DFT results

Formula & Symmetry & System & Method & Remark & Result \\
\hline
defect complex V_O + 2 F near the heterointerface of a monoclinic HfO$_2$(001) film on amorphous SiO$_2$ & - & 5.9 Å from interface 1, on the monoclinic HfO$_2$ side & DFT-HSE06 & one site in one model; its depth differs with its charge & net spin moment (charge state 0) 0.00 μB \\
(10-10) surface of β-Si$_3$N$_4$ bearing 4.5 NH$_2$ and 4.5 NH per square nanometer & - & band of the rock of NH2 bonded to Si (the lower in wavenumber of 2 such; one mode per cell) at the reacting site after the step N-H* + Hf(NMe2)4 → N-Hf(NMe2)3* + HNMe2, computational cell 1.3 nm² in area & r²SCAN+rVV10 & such values missed their lab check in r2SCAN+rVV10; the product may have lower forms & harmonic wavenumber 853 cm-1; harmonic wavenumber with D in place of H 697 cm-1 \\
hydroxylated wurtzite ZnO(0001) (5.6 bridging OH/nm²) & - & surface O atom (bonded to H and Zn, and to Sn of the adsorbate; donating an H bond to O; 0.6 Å above the adsorbate-free surface's top heavy atom) beside the adsorbed product of the step O-H* + SnBr4 → O-SnBr3* + HBr, 0.92 nm⁻² coverage & HSE06 ΔSCF on r²SCAN+rVV10 geometries & its lab check passed, but had no case like this; the slab has an unscreened polarization field; the slab's own field lowers the top's lines by roughly 0.2 eV against the substrate's; the product may have lower forms & core-level O 1s binding energy (from the vacuum level of the adsorbate-free surface, calibrated to one measured line) 534.56 eV; core-level O 1s binding-energy shift (relative to the substrate's own line) 1.45 eV \\
atomic N adsorbed on Ru/Si-terminated CsCl-type RuSi(110) precovered with 14.4 Si per nm² & - & slab area 0.97 × 10⁻¹⁴ cm² per cell & rev-vdW-DF2 & the surface itself rearranges & shortest bond from adsorbate N to surface Si 1.78 Å \\
IrSi & Pnma & Ru diffusing by the vacancy mechanism, substitutional on the Ir site, paired with an Ir vacancy, b < a < c setting & PBEsol on r²SCAN geometries & not checked against measurements; an upper bound; activation energies built on it missed their lab check & migration barrier (within the (100) plane) 2.96 eV; upper bound on the migration barrier (in all three dimensions) 3.24 eV; top of the highest hop in which the guest moves (above the lowest guest-vacancy pair) 2.82 eV \\
clean (010) surface of β-Ga$_2$O$_3$ & - & surface O atom (bonded to 2 Ga, and to Hf of the adsorbate; 0.5 Å above the adsorbate-free surface's top heavy atom) beside intact adsorbed HfCl4, 0.73 nm⁻² coverage & r²SCAN on r²SCAN+rVV10 geometries & the surface is metastable, as it has a lower form; at best metastable, as a reacted form is lower; a bond of the surface opens & Bader charge of O (ground state) -1.28 e; Bader charge of O (with the core hole, counting its charge) -0.79 e \\
amorphous In-Ga-Zn-O (In:Ga:Zn = 1:4:1) & - & Ga atom (bonded to 4 O; 3.37 Å from the defect) at an O vacancy (charge +2; the missing O was bonded to 2 Ga and 1 Zn; nearest metals Ga at 1.9 Å, Zn at 2.1 Å, Ga at 2.6 Å, Ga at 3.4 Å and Ga at 3.4 Å) & DFT-r2SCAN & not checked against measurements; a learned potential made the glass; includes a lasting rearrangement of the glass; without the cell's charged background, about 0.2 eV higher per unit of positive charge; with the core hole its sign may differ & initial-state Ga 1s binding-energy shift (relative to its element's mean in the defect-free film) 0.29 eV; initial-state Ga 1s binding-energy shift (relative to the same atom without the defect) 0.23 eV \\
a-InGaZnO$_4$ (6.9 OH/nm²) & - & band of the O-H stretch of hydrogen-bonded OH bonded to Ga and In (one mode per cell) at the reacting site before the step O-H* + AlMe3 → O-AlMe2* + CH4, computational cell 1.2 nm² in area & r²SCAN+rVV10 & such values missed their lab check in r2SCAN+rVV10; one small patch, and a learned potential made the glass & harmonic wavenumber 3369 cm-1; harmonic wavenumber with D in place of H 2458 cm-1 \\
amorphous Ga-Zn oxide (Ga:Zn = 1:2) & - & Zn atom (neighbours O at 1.89, 1.98 and 1.99 Å; nearest metal Zn at 2.72 Å; 2.09 Å from the defect) at an O vacancy (charge +2; the missing O was bonded to 1 Ga and 3 Zn; nearest metals Zn at 2.1 Å, Ga at 2.3 Å, Zn at 2.5 Å, Zn at 2.7 Å and Zn at 2.9 Å) & HSE06 on r²SCAN geometries & such values missed their lab check; a learned potential made the glass; includes a lasting rearrangement of the glass & quadrupole coupling C_Q of ⁶⁷Zn 39.9 MHz; field-gradient asymmetry η 0.64 \\
clean copper (111) surface & - & reaction N2H4 → NH2* + NH2* (dissociative adsorption), slab model with a 0.88 nm² lateral cell & transition-state theory on r²SCAN+rVV10 & this method missed its lab check on barriers & log10 of the rate of crossing the barrier in s⁻¹ (from the gas at 1 Torr, per free site, 200 °C) 3.8; log10 of the rate of crossing the barrier in s⁻¹ (from the gas at 1 Torr, per free site, 300 °C) 3.6; log10 of the rate of crossing the barrier in s⁻¹ (from the gas at 1 Torr, per free site, 400 °C) 3.5; log10 of the rate constant of crossing the barrier in s⁻¹ (from the adsorbed state, 100 °C) 3.3; log10 of the rate constant of crossing the barrier in s⁻¹ (from the adsorbed state, 200 °C) 5.5; log10 of the rate constant of crossing the barrier in s⁻¹ (from the adsorbed state, 300 °C) 6.9 \\
Ge$_4$SeS$_3$ & #2 & Er replacing Ge, chemically ordered alloy, 2i position with 3 sulfur neighbours averaging 2.44 Å away, growth most favourable to incorporation there, erbium and germanium chemical potentials of -5.03 and 0 eV with respect to their elemental values & r²SCAN+rVV10 with HSE06 band edges & the guest's 4f shell is frozen; not checked against measurements & formation energy with Fermi level at valence band top (charge +1) 0.45 eV; formation energy with Fermi level in mid gap 1.26 eV \\
decomposition of adsorbed Al(acac)(N(CH$_3$)$_2$)2 to adsorbed Al(acac)(N(CH$_3$)$_2$) and adsorbed N(CH$_3$)$_2$ on the Al/Ru-terminated (110) surface of RuAl & - & acac: acetylacetonate & RPBE//rev-vdW-DF2 & this method puts whole depositions too far uphill & reaction energy (each species adsorbed separately) -0.65 eV \\
CaO in the rock-salt structure with Ba occupying 8 of the 16 Ca sites in the cell & - & one SQS realization, zero-stress geometry, s.g. P1 & HSE06 on r²SCAN+rVV10 geometries & not checked against measurements & calculated band gap 3.9 eV \\
Mn incorporated on the Si sublattice where Si-terminated CoSi$_2$(111) meets Ru(0001) in a coincidence lattice & - & one solute per 0.86 nm² of interface, lattice-matched at 7:13 surface cells with a 5.2° twist, mismatch strain of 2% and 2% taken up by Ru & DFT-r2SCAN & this method missed its lab check; an idealized interface, with no sites tried inside the Ru; the conductor would break within itself first & Rice-Wang change in the work of separation per solute atom (negative if embrittling) (solute on the Ru fracture surface) 1.56 eV; change in the work of separation per area (solute on the Ru fracture surface) 0.29 J/m² \\
w-Al$_{0.67}$Sc$_{0.33}$N(0001) capacitor (Al(111) electrodes, shorted, V = 0) & - & 8 cation planes thick, ordered alloy with zigzag chains of the rarer cation, fcc Al strained to fit the film, abrupt single-domain model, polarized from bottom to top, with one N vacancy in the layer of cation plane 2 from the bottom, one per 55 Å², neutral cell & PBEsol on r²SCAN+rVV10 geometries & not checked against measurements; an electrode reconstructed & vacancy formation energy (relative to N2 at 0 K, uncorrected) 3.97 eV \\
non-crystalline GeSe$_2$ & - & one H2 molecule, at one cell's bottleneck, in a ring of 10 Ge and 10 Se atoms, centred 2.5 Å from the nearest atom of the undisturbed glass, closest contact H to Se 2.54 Å & r²SCAN+rVV10 & not checked against measurements; a learned potential made the glass & barrier to permeation (highest point of the easiest path through the glass, relative to the free gas) 0.19 eV; barrier to diffusion (highest point of the easiest path through the glass, relative to the lowest site) 0.30 eV; zero-point correction to the barrier to permeation 0.08 eV \\
AlN & - & B$_{Al}$-Va$_{N}$ associate, net magnetization 0 μB (q = +3), 1 μB (q = +2) & HSE06 + one-dimensional multiphonon theory & the repulsion is overstated; such values missed their lab check badly, and real capture can be far faster & direct multiphonon capture cross-section at 300 K (hole capture at charge +2) 1.6e-21 cm²; direct multiphonon capture cross-section at 150 K (hole capture at charge +2) 4.2e-23 cm²; direct multiphonon capture cross-section at 450 K (hole capture at charge +2) 8e-21 cm²; direct multiphonon capture coefficient at 300 K (hole capture at charge +2) 1.5e-14 cm³/s; activation energy of the capture cross-section near 300 K (hole capture at charge +2) 0.11 eV \\
amorphous In-Ga-Zn-O (In:Ga:Zn = 3:1:2) & - & nearest metal to an H on metal at an O vacancy holding one H (charge -1; with two electrons trapped on metals) & r²SCAN ΔSCF & not checked against measurements; a learned potential made the glass; without the cell's charged background, about 0.2 eV higher per unit of positive charge; most sites may ionize in a larger cell; some sites aren't minima in HSE06; some sites include a lasting rearrangement of the glass; most sites are probably less stable than at charge +1 & core-level In 3d binding-energy shift (relative to its element's mean in the defect-free film, mean over 7 sites where that is In) -0.03 eV; core-level In 3d binding-energy shift (relative to its element's mean in the defect-free film, lowest of 7 sites where that is In) -0.20 eV; core-level In 3d binding-energy shift (relative to its element's mean in the defect-free film, highest of 7 sites where that is In) 0.19 eV; core-level In 3d binding-energy shift (relative to its element's mean in the defect-free film, mean over the 4 sites where it's bonded to 4 O and 1 H) -0.04 eV; core-level In 3d binding-energy shift (relative to its element's mean in the defect-free film, mean over the 3 sites where it's bonded to 5 O and 1 H) -0.03 eV \\
layer of SiO$_2$ on top of Si$_3$N$_4$ & - & Si atom (bonded to 2 O at 1.63 to 1.66 Å, 1 N at 1.72 Å and 1 Si at 2.30 Å; 1.4 Å from the defect's centre; 0.5 Å into the amorphous SiO2 from the interface) at an O vacancy (charge 0; 0.2 Å into the amorphous SiO2 from the interface) in a stack & PBEsol ΔSCF on HSE06 geometries & atoms' shifts narrowly missed their lab check; one small model of the interface; the frozen core made Si's shifts 12% too large in test molecules & core-level Si 2p binding-energy shift (relative to the same atom without the defect) -0.89 eV; initial-state part of the Si 2p shift (relative to the same atom without the defect) -0.51 eV; final-state (screening) part of the Si 2p shift (relative to the same atom without the defect) -0.38 eV \\
Co & P6$_3$/mmc & [-12-10]-oriented step edge on the (10-10) face, one-layer step derived from non-reconstructed vicinal (40-41), 15.8 Å terraces capped by a narrowly spaced plane pair, energetically preferred edge termination at the PBEsol level, its lowest-coordination site being Co with 8 nearest neighbors & RPBE on rescaled PBEsol geometries & the same calculation in r2SCAN+rVV10 missed its lab check & step formation energy per period 268 meV; step formation energy per length 106.4 meV/Å \\
O-covered 4H-SiC(11-20) (bare starting surface, 14.9 O nm⁻²) & - & periodic surface cell, 1.07 nm² in area & r²SCAN+rVV10 & a lower structure may exist; a rebuilt layer, which a real surface needn't reach & mean Bader charge (added O bonded to 2 Si) -1.67 e; mean O-Si bond length (added O bonded to 2 Si) 1.645 Å \\
hydroxylated m-HfO$_2$(-111) (2.3 terminal + 2.3 bridging OH nm⁻²) after 3.1 nm⁻² OH → Cl exchanges & - & one impact of a neutral 50 eV Ar atom, 0° incidence, aim 0.1 Å from the highest Hf atom, line of flight 1.87 Å from O at 0 Å and 0.10 Å from Hf at −1.0 Å relative to the top, T$_{slab}$ = 0 K & RPBE on r²SCAN geometries & not checked against measurements; the pseudopotentials make the closest collision's repulsion too high; one trajectory, not a mean; too near zero to tell its sign & lasting energy change (of the relaxed slab and whatever left it, at rest, over the untouched slab and the free projectile) 0.12 eV \\
Rh(100) with adsorbed PF$_3$ & - & - & detailed balance with unit sticking on optB88-vdW//rev-vdW-DF2 & the same calculation in rev-vdW-DF2 missed its lab check on binding energies & log10 of the desorption rate constant in s⁻¹ (200 °C) -2.3; log10 of the desorption rate constant in s⁻¹ (300 °C) 0.9; log10 of the desorption rate constant in s⁻¹ (400 °C) 3.1 \\
the reaction CH3CH2CH2CH3* → CH3CH2CH2CH2* + H* on Si/Ti-terminated C54-TiSi2(131) (axes a < b < c) & - & - & r²SCAN+rVV10//rev-vdW-DF2 & not checked against measurements & reaction energy (each species adsorbed separately) 0.22 eV \\
amorphous In-Ga-Zn-O (In:Ga:Zn = 2:1:3) & - & O atom (bonded to 2 In and 2 Ga; 3.26 Å from the defect) at an O vacancy holding one H (charge -1; as H on metal; the missing O was bonded to 1 In and 3 Zn; nearest metals Zn at 2.0 Å, Zn at 2.2 Å, In at 2.2 Å, Zn at 2.4 Å and Zn at 3.2 Å) & LAK on r²SCAN geometries & such values missed their lab check; a learned potential made the glass; it may ionize in a larger cell; metals trap two of the electrons, and in HSE06 such forms are almost never as stable as charge +1 & quadrupole coupling C_Q of ¹⁷O 2.86 MHz \\
amorphous In-Ga-Zn-O (In:Ga:Zn = 3:1:1) & - & 14 Ga atoms, pristine structure from quench run 5 & HSE06 on r²SCAN geometries & such values missed their lab check; a learned potential made the glass & mean size of the quadrupole coupling C_Q of ⁷¹Ga (over all) 16.9 MHz; mean size of the quadrupole coupling C_Q of ⁷¹Ga (over the 9 bonded to 4 O) 19.5 MHz; mean size of the quadrupole coupling C_Q of ⁷¹Ga (over the 4 bonded to 5 O) 13.3 MHz \\
bare alpha-Al$_2$O$_3$ (0001) & - & Sn atom (bonded to 3 Cl, and to 2 O of the surface) of intact adsorbed SnCl4, 0.73 nm⁻² coverage & r²SCAN on r²SCAN+rVV10 geometries & partly dissociated, with a bond stretched by over 18%; at best metastable, as a reacted form is lower; less sure, as electrons probably drifted into a level that the hole pulls down & Bader charge of Sn (with the core hole, counting its charge) 2.33 e; adsorbate's gain of Bader electrons with the core hole (which overstates the charge transfer) 0.37 \\
α-quartz SiO$_2$ & P3$_2$21 & Sn$_{Si}$-Va$_{Si}$ associate, lowest-energy configuration for each charge state & DFT-HSE06 & depends on the cell's size; not checked against measurements & lowest principal value of the elastic dipole (positive if it expands the crystal) (charge 0) -14.4 eV; middle principal value of the elastic dipole (positive if it expands the crystal) (charge 0) 3.7 eV; highest principal value of the elastic dipole (positive if it expands the crystal) (charge 0) 6.6 eV \\
aqueous [Pb(C3H4N2)2(H2O)2]²⁺ & - & seesaw, singlet, ligand bound by 2 ring N, protonated at ring N ×2; ligand, in any protonation state: imidazole & B3LYP-D4/C-PCM with 12 explicit outer waters & - & mean bond length from Pb to the ligand's ring N 2.445 Å; mean bond length from Pb to water 2.583 Å; number of hydrogen bonds donated to the outer waters 6; number of hydrogen bonds accepted from the outer waters 2 \\
bare (100) surface of ZrN & - & ordered monolayer of the amine C4H11N (R-NH2 → RNH2*, R = butyl) & r²SCAN+rVV10 on rev-vdW-DF2 geometries & this kind of calculation missed its lab check & packing density with the lowest energy per molecule (out of 3.18, 3.82 and 4.77) 3.18 molecules/nm² \\
diffusion of the pair of substitutional Mo and a vacancy on Al sites along the (211) twin boundary in θ-CuAl2 & - & - & DFT-r2SCAN & not checked against measurements & segregation energy from the same defect in bulk CuAl2 (negative if bound) -0.70 eV \\
Cl_O in amorphous In-Ga oxide (In:Ga = 1:5) & - & - & HISS & a learned potential made the glass; not checked against measurements; the sites that gave a value needn't be typical & standard deviation over sites of the Fermi level, counted upwards from the conduction band minimum, at which the ion takes two electrons and parts into a neutral O vacancy and a distant ion (charge +1) 0.36 eV \\